First-principles data

Compound  Symmetry  Case  Theory  Remark  Result
VSi2  P6222  unsupported 1.13-nm-thick nanosheet with (10-10) faces, made, 17-atomic-layer slab with two Si-terminated surfaces, each cleaved 0.64 Å above the underlying Si layer  PBEsol on rescaled r2SCAN geometries  functionals differ widely on its moments  largest atomic moment, m_max 0.00 μ_B
Ti diffusion along the coincidence interface of Cu(111) with Ti-terminated TiN(111)  -  domain-matched at 4:3 surface unit cells, 30° twist, TiN carrying strains of -2.4% and -2.4%  r²SCAN  this method missed its lab check; an idealized interface  solute segregation energy from the preferred site in bulk copper (negative for binding) -0.25 eV
hydroxylated monoclinic HfO2(-111), with 2.3 terminal OH and 2.3 bridging OH per nm²  -  band of the bend of OH bonded to two Hf (the 3rd highest in wavenumber of 3 such; one mode per cell) at the reacting site after the step O-H* + HfBr4 → O-HfBr3* + HBr, 1.3 nm² cell  r2SCAN+rVV10  such values missed their lab check in r2SCAN+rVV10; the product may have lower forms  harmonic wavenumber 787 cm-1
the gas-phase protolysis Al(C2H5)2(NH2) + NH3 → Al(C2H5)(NH2)2 + C2H6  -  -  ωB97X-D3(BJ)  -  ΔS‡(298 K, 1 bar) relative to separated reactants on the singlet surface -137.0 J/(mol K); ΔZPVE from the separated reactants to the singlet TS -4.4 kJ mol⁻¹
gas-phase dissociative electron attachment e⁻ + WHEt5 → WEt5 + H⁻  -  -  ωB97M-V//ωB97X-D3(BJ)  not checked against measurements  thermochemical onset at 0 K 1.37 eV
Ga2O3 with an amorphous structure  -  O atom (bonded to 3 Ga; 3.37 Å from the defect) at interstitial H (charge -1; as a hydroxyl; nearest metals Ga at 2.5 Å, Ga at 2.6 Å, Ga at 2.9 Å, Ga at 3.2 Å and Ga at 3.2 Å)  HSE06 on r2SCAN geometries  such values missed their lab check; a learned potential made the glass; it may ionize in a larger cell; metals trap two of the electrons  ¹⁷O C_Q 5.86 MHz
the reaction IrCp(CO)2* → Ir(CO)2* + (Cp)* on Ir(211) precovered with 7.7 NH per nm²  -  1.82 nm² cell  optB88-vdW//rev-vdW-DF2  the same calculation in rev-vdW-DF2 missed its lab check on clean surfaces' barriers; the barrier may be too high, as the path starts above the reactants' lowest state; the clean surface's value is doubtful  coverage-induced shift of the transition-state energy from its clean-surface value, both relative to the gas phase 2.57 eV
protonolysis reaction AlH(CH3)(OH)(g) + H2O(g) → AlH(OH)2(g) + CH4(g)  -  -  r2SCAN-D4//ωB97X-D3(BJ)  the same calculation in ωB97M-V missed its lab check on activation energies  activation enthalpy at 298 K relative to the separated reactants on the singlet surface -27.5 kJ mol⁻¹